First-principles data

Formula, Space group, Functional, K0 [GPa]
Zn2Mg3SeTe4, No. 160, PET-OMAD-S (machine-learned potential), 40
InAu2Bi, Pmmn, PBEsol, 89
ordered RuAl1.75In1.25, No. 8, PBEsol, 107
PtNiCoSc3, No. 139, PBEsol, 133
SnIrZrLi, No. 216, AM05, 152
In4AlSb3As2, Imm2, PBEsol, 49
Al2LaSb, No. 123, HSE06, 62
SrTiV2O8, P-3m1, PET-MAD-S 1.6 (machine-learned potential), 77
Ga2Ca2SrAs4, No. 12, PET-OMat-S (machine-learned potential), 33
ScHfTi2N4, P2/m, PBEsol, 269
CdCu2GeSeTe3, No. 8, MACE-MPA-0 (machine-learned potential), 44
Cs2CdH4, I4/mmm, WC, 18